Calculated properties

With r2SCAN meta-GGA, we obtain for Be_In-O_P in zinc-blende InP (charge +2, Cs symmetry, atom: the defect's O, with 1 Be and 1 P as neighbours) an on-site IFC along the stiffest principal axis (rest of the lattice fixed) of 42.0 eV/Å², an on-site force constant along the intermediate principal axis (all other atoms fixed) of 7.80 eV/Å² and an on-site IFC (softest axis, other atoms fixed) of 2.13 eV/Å².